We ran r2SCAN+rVV10 on CoIn$_2$Se$_4$ [I$\bar{4}$2m] and found that its band centre from the valence band top (filled shells, Se 4p) is -2.39 eV.

When Mg$_2$AgZn$_3$ [R$\bar{3}$m] is calculated with r²SCAN, the shear modulus is 51.0 GPa, the Young's modulus is 126 GPa, the Poisson ratio is 0.24, the density is 5.86 g/cm³, the hydrostatic bulk modulus is 80.0 GPa and the universal anisotropy index is 0.26.

When Na$_3$Y$_3$NpS$_8$ [R$\bar{3}$m] is calculated with HSE06, the calculated least direct gap is 3.08 eV.

When CrFe$_2$Pt$_8$ [C2/m] is calculated with r²SCAN, the states at Fermi level with spin-orbit coupling is 0.71 per eV per atom and the cohesive energy with spin-orbit coupling is 5.16 eV/atom.

We ran r2SCAN+U+rVV10 on KMn$_5$Br$_{12}$ [C2/m] and found that its nearest neighbours (Mn–Br) is 2.64 Å and its nearest neighbours (K–Br) is 3.12 Å.

When BaZn$_2$P$_2$ [I4/mmm] is calculated with r²SCAN, the mean Bader basin volume (Ba) is 26.4 Å³, the mean Bader basin volume (Zn) is 13.3 Å³ and the mean Bader basin volume (P) is 26.7 Å³.

When La4SeS3 [Cmmm] is calculated with r2SCAN+rVV10, the field gradient Vzz (Se) is -0.02 ×10²¹ V/m².

We ran r²SCAN on InNb$_3$O$_9$ [P2$_1$] and found that its field gradient Vzz (In) is -11.1 ×10²¹ V/m², its field gradient's asymmetry (In) is 0.44, its quadrupole coupling size (In) is 207 MHz and its highest NQR line (In) is 34.0 MHz.

When Rb$_2$SrSnBr$_6$ [P2$_1$/c] is calculated with r2SCAN+rVV10, the mean Bader charge (Rb) is 0.85 e, the mean Bader charge (Sr) is 1.58 e, the mean Bader charge (Sn) is 1.22 e and the mean Bader charge (Br) is -0.75 e.

We ran r2SCAN+U shifted to the HSE06 gap on CrNbVO6 [P42nm] and found that its refractive index at 589 nm (across c) is 2.72 and its refractive index at 589 nm (along c) is 2.78.

We ran HSE06 on K$_3$Na$_3$MgCl$_8$ [R$\bar{3}$m] and found that its calculated band gap is 6.47 eV.

We ran r²SCAN on La$_2$Sc$_2$Ge$_2$N [I4/mmm] and found that its shear modulus is 58.0 GPa, its Young's modulus is 141 GPa, its Poisson ratio is 0.22, its density is 5.65 g/cm³, its hydrostatic bulk modulus is 82.9 GPa and its universal anisotropy index is 0.51.

When ScHf$_4$S$_8$ [R$\bar{3}$m] is calculated with r²SCAN, the nearest neighbours (Hf–S) is 2.53 Å and the nearest neighbours (Sc–S) is 2.58 Å.

We ran r²SCAN on Ag$_3$Zn$_5$ [Cmmm] and found that its interband ε2 (0.5 eV) is 47, its interband ε2 (0.75 eV) is 21, its interband ε2 (1 eV) is 8.5, its interband ε2 (1.25 eV) is 7.7, its interband ε2 (1.5 eV) is 11 and its interband ε2 (2 eV) is 18.

We ran r2SCAN+rVV10 on La8As4Se3 [C2/m] and found that its volume is 30.4 Å³/atom.

When Ag2CO3 [P21/m] is calculated with r²SCAN, the mean Bader charge (Ag) is 0.67 e, the mean Bader charge (C) is 2.35 e and the mean Bader charge (O) is -1.23 e.

When Ti$_3$VNi$_2$ [Pmma] is calculated with r²SCAN, the largest spin moment within a sphere is 1.52 μB.

When C$_9$H$_3$F$_5$O$_2$ [P$\bar{1}$] is calculated with r2SCAN+rVV10, the mean Bader basin volume (C) is 8.3 Å³, the mean Bader basin volume (H) is 4.0 Å³, the mean Bader basin volume (O) is 16.1 Å³ and the mean Bader basin volume (F) is 14.8 Å³.

When Cs$_2$HfCl$_4$F$_2$ [C2/m] is calculated with r2SCAN+rVV10, the nearest neighbours (Hf–F) is 1.97 Å, the nearest neighbours (Hf–Cl) is 2.47 Å and the nearest neighbours (Cs–F) is 3.12 Å.

We ran HSE06 on strontium phosphide [I$\bar{4}$2d] and found that its calculated band gap with spin-orbit coupling is 0.60 eV.

We ran r²SCAN on Ca$_2$SnSbO$_6$ [P2$_1$/m] and found that its colour CIELAB (L*) is 45, its colour CIELAB (a*) is 14, its colour CIELAB (b*) is 22 and its colour CIELAB (C*) is 26.

We ran r²SCAN on SrNiCuAl$_5$ [Imm2] and found that its reflectance (450 nm) is 58 %, its reflectance (550 nm) is 59 %, its reflectance (633 nm) is 54 % and its reflectance (650 nm) is 54 %.

We ran r²SCAN on ZrTi2CuN [P4/mmm] and found that its shear modulus is 86.1 GPa, its Young's modulus is 221 GPa, its Poisson ratio is 0.28, its density is 5.99 g/cm³, its hydrostatic bulk modulus is 168 GPa and its universal anisotropy index is 0.51.

When ScPd2In2 [P-3m1] is calculated with r²SCAN, the absorption of a small sphere in water (400 to 700 nm) is 14 μm²/μm³ and the absorption of a small sphere in water (700 to 1350 nm) is 6.0 μm²/μm³.

We ran r²SCAN on HfZr2Ir3 [Immm] and found that its reflectance (450 nm) is 47 %, its reflectance (550 nm) is 52 %, its reflectance (633 nm) is 54 % and its reflectance (650 nm) is 53 %.

When WFe$_2$Pt [P4/mmm] is calculated with r²SCAN, the resistivity times mean free path along worst axis is 11.9 ×10⁻¹⁶ Ω m².

We ran r2SCAN+rVV10 on Rb2ZrTiS5 [Cmc21] and found that its electron density of states mass is 8.9 m_e, its effective density of conduction states at 300 K is 6.7e+20 per cm³, its distance to the next conduction band is 0.00 eV, its hole mass is 7.9 m_e, its hole density of states mass is 8.6 m_e and its effective density of valence states at 300 K is 6.3e+20 per cm³.

We ran r2SCAN+U on Ra2PuSnO6 [Fm-3m] and found that its electrons per atom (filled shells, Sn 5p) is 1.0, its band centre from the valence band top (filled shells, Sn 5p) is -4.22 eV, its electrons per atom (filled shells, O 2p) is 5.0 and its band centre from the valence band top (filled shells, O 2p) is -2.46 eV.

We ran r2SCAN shifted to the HSE06 gap + spin-orbit coupling on Bi3O4At [P4/mmm] and found that its calculated onset above band gap is 0.07 eV, its onset of direct absorption at 10 per μm is 2.31 eV, its direct absorption at 589 nm is 7.8 per μm and its efficiency of an ideal solar cell 0.5 μm thick by direct absorption is 21.5 %.

When C18H34N4O6 [P-1] is calculated with r2SCAN+rVV10, the electron mass (along a) is 1.9 m_e.

We ran r²SCAN on SrPtAs [P-6m2] and found that its states at the Fermi level per eV per atom of its element (Sr 4d) is 0.25, its states at the Fermi level per eV per atom of its element (Pt 5d) is 0.47, its states at the Fermi level per eV per atom of its element (As 4s) is 0.031 and its states at the Fermi level per eV per atom of its element (As 4p) is 0.60.

When Zr$_3$Mn$_2$Au [P4/mmm] is calculated with r²SCAN, the sizes of spin moments (with spin-orbit coupling, Mn) is 3.72 μB and the net spin moment (with spin-orbit coupling) is 4.73 μB per formula unit.